DFT results

At the r2SCAN level, SrNiCoSn2 (No. 129) (-0.5% biaxial strain in the (001) plane) shows an out-of-plane strain ε_⊥ for the (001) orientation of 0.666 %. According to r2SCAN, Sc4In3N7 (I4/mmm) (-1% biaxial strain in the (001) plane) has an out-of-plane strain ε_⊥ for the (001) orientation of 0.807 %. At the r2SCAN level, sigma-Ta2Al (No. 136) (+1.2% biaxial strain in the (001) plane) shows an out-of-plane strain ε_⊥ for the (001) orientation of -0.792 %. According to r2SCAN, β-Bi2O3 (-1% biaxial strain in the (001) plane) has an out-of-plane strain ε_⊥ for the (001) orientation of 0.385 %. According to r2SCAN, Hf3Ge2 (No. 127) (-3.6% biaxial strain in the (001) plane) has an out-of-plane strain ε_⊥ for the (001) orientation of 2.954 %. According to r2SCAN, Cs2CrClBr5 (No. 107) (+1.2% biaxial strain in the (001) plane) has an out-of-plane strain ε_⊥ for the (001) orientation of -1.482 %. At the HSE06 level, Cs2NiBrCl5 (I4mm) (+2.4% biaxial strain in the (001) plane) shows an out-of-plane strain ε_⊥ for the (001) orientation of -2.088 %. According to r2SCAN, TiMn2Fe5 (No. 139) (-3% biaxial strain in the (001) plane) (remark: doubtful) has an out-of-plane strain ε_⊥ for the (001) orientation of 1.883 %.